Simulation summary

According to SevenNet-0 (machine-learned potential), Cd7SSe2Te4 (#8) (+0.8% biaxial strain in the (001) plane) has an E(ε) − E(0) of 0.406 meV atom⁻¹ and an avg. in-plane stress (+ = tension) of 0.247 GPa.
At the SevenNet-l3i5 (machine-learned potential) level, ScCu2AlO4 (#12) (+1% biaxial strain in the (001) plane) shows an E(ε) − E(0) of 2.052 meV atom⁻¹ and an avg. in-plane stress (+ = tension) of 2.824 GPa.
At the MACE-MPA-0 (machine-learned potential) level, C16 Zr2Ni (I4/mcm) (-0.8% biaxial strain in the (001) plane) shows an E(ε) − E(0) of 1.417 meV atom⁻¹ and an avg. in-plane stress (+ = tension) of -1.513 GPa.
At the PBE level, pretulite (scandium orthophosphate) (+2% biaxial strain in the (001) plane) shows an E(ε) − E(0) of 4.895 meV atom⁻¹ and an avg. in-plane stress (+ = tension) of 3.829 GPa.
At the PET-OMat-S (machine-learned potential) level, ErHfC4 (#47) (+1.5% biaxial strain in the (010) plane, other dimensions held) shows an E(ε) − E(0) of 7.295 meV atom⁻¹ and an avg. in-plane stress (+ = tension) of 7.250 GPa.
At the RPBE level, InAlAsBi (#25) (-1% biaxial strain in the (100) plane) shows an E(ε) − E(0) of 1.907 meV atom⁻¹ and an avg. in-plane stress (+ = tension) of -0.878 GPa.
According to rigid-ion Morse (force field), zirconium titanate (#119) (-3% uniaxial strain along [001]) has an E(ε) − E(0) of 7.203 meV atom⁻¹ and a σ_uniaxial (tensile > 0) of -6.023 GPa.
According to PET-MAD-S 1.6+D3(BJ) (machine-learned potential), CaMgZn4As4 (#10) (+1.5% shear strain between [100] and [010]) has an E(ε) − E(0) of 0.330 meV atom⁻¹ and a shear stress σs of 0.342 GPa.